NiPt2PdSi4 (Pm) by LDA -> electronic DOS in a window of about ±0.2 eV centered on the Fermi energy 0.276 states/eV per atom
Sc2SeTe2 (R-3m), +2.4% biaxial strain in the (0001) plane, other dimensions held by LDA -> E(ε) − E(0) 8.817 meV per atom, mean in-plane stress (negative in compression) 2.362 GPa
C28H32CdO9 (C2) by GW (G₀W₀@r2SCAN) -> computed band gap E_g 5.14 eV
Mo2CrPtN (P4/mmm) by PBEsol -> cell volume per atom 12.6 Å^3/atom
MnSnS4 (P2/m), spins alternating (100) planes by BEEF-vdW -> magnetic moment 0.00 μB per atom
potassium niobium oxide (P4mm), -2% biaxial strain in the (110) plane by HSE06 -> cell parameter a 3.942 angstrom, lattice parameter c 4.051 angstrom, density 4.752 g/cm3, mean nearest-neighbor separation 2.075 angstrom, minimum first-shell distance around Nb 1.837 angstrom, maximum first-shell bond length around niobium 2.213 angstrom; vs experiment: unstrained KNbO3 (Amm2): density = 4.59 g/cm³ (298 K); unstrained KNbO3 (tetragonal, P4mm): a = 3.997, c = 4.063 Å
SnWMoS6 (P3m1) by r2SCAN+rVV10 -> density 5.563 g/cm3, mean nearest-neighbor separation 2.464 angstrom, cell parameter a 3.398 angstrom, lattice parameter c 17.63 angstrom, average distance from the W site to its 6 nearest neighbors 2.443 angstrom
VPtS2Te2 (P2/m), on the lattice of NbPtS2Te2 by rev-vdW-DF2 -> computed band gap E_g 0.00 eV
Pd3Zn2In (P4/mmm), -3.6% uniaxial strain along [100], other dimensions held by r2SCAN -> electronic DOS in a window of about ±0.2 eV centered on the Fermi energy 0.313 states/eV per atom, E(ε) − E(0) 10.38 meV per atom, σ (uniaxial, tension positive) -6.656 GPa
Y2TaN3O (Immm) by HSE06 -> enthalpy of formation -1.82 eV atom⁻¹
epsilon-tellurium tetraiodide, +0.75% uniaxial strain along [001] by rev-vdW-DF2 -> hole eff. mass (directional harmonic avg.) 1.503 mₑ, E(ε) − E(0) 0.101 meV per atom, σ (uniaxial, tension positive) 0.126 GPa
HfMnAu6 (C2/m), +3.6% uniaxial strain along [010] by PBEsol -> magnetic moment 0.53 μB per atom